{"compound": "rhombohedral Th2Co15Zn2", "space_group": "R-3m, rhombohedral", "method": "r2SCAN", "net magnetization [Bohr magnetons per atom]": 1.18}